DFT results

H interstitial in a stack of monoclinic HfO2(001) between two TaC(001) electrodes, embedded 3.8 Å in the electrode at interface 2, 7.5×10¹³ cm⁻² / LAK (remark: one site in one model) / net Bader charge of the H atom: -0.21 e
MgAl2O4 spinel, hydrogen incorporated on the oxygen sublattice / DFT-r2SCAN / Bader charge of the H atom in charge state +1: -0.84 e / Bader charge of the H atom in charge state -1: -0.90 e
orthorhombic GeSe, hydrogen interstitial / r2SCAN+rVV10 / Bader charge of the H atom in charge state +1: -0.26 e / Bader charge of the H atom in charge state -1: -0.39 e
α-TeO2 in P4_12_12, #92, hydrogen interstitial / DFT-r2SCAN / Bader charge of the H atom in charge state +1: 0.59 e / Bader charge of the H atom in charge state -1: 0.50 e
Hf1 O4 Zr1 in P-1, #2, hydrogen interstitial, ordered phase of the alloy / DFT-r2SCAN / Bader charge of the H atom in charge state +1: 0.59 e / Bader charge of the H atom in charge state -1: -0.52 e
H_i in a supercell of amorphous Al2O3 between TiN(001) electrode slabs, embedded 3.6 Å in the electrode at interface 2, 8.6×10¹³ cm⁻² / DFT-HSE06 (remark: one site in one model) / net Bader charge of the H atom: 0.20 e
interstitial H in a stack of orthorhombic Hf0.5Zr0.5O2 between TiN(111) electrodes with 5.6 more O per nm², 2.6 Å inside the electrode from interface 1, 6.3×10¹³ per cm² / LAK (remark: one site in one model) / net Bader charge of the H atom: -0.45 e
ferroelectric SrBi2Ta2O9, hydrogen interstitial / DFT-r2SCAN / Bader charge of the H atom in charge state +1: 0.57 e / Bader charge of the H atom in charge state -1: -0.45 e
beta-Ga2O3 in C2/m, interstitial H / DFT-r2SCAN / Bader charge of the H atom in charge state +1: 0.63 e
4H-SiC, hydrogen interstitial / DFT-r2SCAN / Bader charge of the H atom in charge state +1: 0.16 e / Bader charge of the H atom in charge state -1: -0.74 e
Ge, substitutional hydrogen dopant / DFT-r2SCAN (remark: this charge state isn't settled) / Bader charge of the H atom in charge state -1: -0.28 e / Bader charge of the H atom in charge state -2: -0.28 e / Bader charge of the H atom in charge state -3: -0.32 e
interstitial-type H defect in an electrode/dielectric/electrode stack of Ru(0001) and amorphous HfO2, embedded 3.2 Å in the electrode at interface 1, 10.5×10¹³ cm⁻² / DFT-PBEsol (remark: one site in one model) / net Bader charge of the H atom: -0.18 e
interstitial H in a stack of amorphous HfO2 between W(110) electrodes with 6.2 more O per nm², embedded 3.8 Å in the electrode at interface 1, 8.8×10¹³ cm⁻² / DFT-PBEsol (remark: one site in one model) / net Bader charge of the H atom: -0.52 e
inverse spinel Zn2SnO4 in P4_122, #91, hydrogen incorporated on the oxygen sublattice, at the 8d position surrounded by 3 Zn and 1 Sn atoms at 2.04 Å on average / DFT-r2SCAN / Bader charge of the H atom in charge state +1: -0.49 e
interstitial H in a stack of orthorhombic Hf0.5Zr0.5O2 between W(001) electrodes with 6.0 more O per nm², 3.1 Å inside the electrode from interface 2, 7.5×10¹³ per cm² / DFT-HSE06 (remark: one site in one model) / net Bader charge of the H atom: -0.56 e
GaAl7N8 in Cm, H on N's site, an ordered alloy, on the 4b site with 3 Al + 1 Ga neighbours at a mean 1.90 Å / DFT-r2SCAN / Bader charge of the H atom in charge state +2: -0.78 e / Bader charge of the H atom in charge state 0: -0.93 e / Bader charge of the H atom in charge state -1: -1.17 e
rutile TiO2 in P4_2/mnm, #136, hydrogen incorporated on the oxygen sublattice / DFT-r2SCAN / Bader charge of the H atom in charge state +1: -0.60 e
alpha-GeTe in R3m, H on Te's site / r2SCAN+rVV10 / Bader charge of the H atom in charge state +1: -0.37 e / Bader charge of the H atom in charge state -1: -0.34 e
O6 Pb2 Ti1 Zr1 in R3m, #160, hydrogen incorporated on the oxygen sublattice, Wyckoff position 9b, coordinated by 1 Ti and 1 Zr at 2.05 Å on average / DFT-r2SCAN / Bader charge of the H atom in charge state +1: -0.61 e / Bader charge of the H atom in charge state -1: -0.62 e
H_i in a supercell of amorphous HfO2 between TaN(001) electrode slabs, embedded 3.2 Å in the electrode at interface 1, 8.0×10¹³ cm⁻² / DFT-HSE06 (remark: one site in one model) / net Bader charge of the H atom: -0.56 e
rhombohedral Sb2Te3, hydrogen incorporated on the tellurium sublattice, 6c Wyckoff site, 3 Sb neighbors, mean distance 3.00 Å / r2SCAN+rVV10 / Bader charge of the H atom in charge state +1: -0.33 e / Bader charge of the H atom in charge state -1: -0.32 e
Al1 N1, hydrogen incorporated on the nitrogen sublattice / DFT-r2SCAN (remark: this charge state isn't settled; may be far off, from a poor partition) / Bader charge of the H atom in charge state -2: -0.99 e
LiNbO3-type LiTaO3, hydrogen incorporated on the oxygen sublattice / DFT-r2SCAN / Bader charge of the H atom in charge state +1: -0.63 e
Cu2 O1 in Pn-3m, #224, hydrogen interstitial / DFT-r2SCAN / Bader charge of the H atom in charge state +1: -0.24 e / Bader charge of the H atom in charge state 0: -0.34 e / Bader charge of the H atom in charge state -1: -0.35 e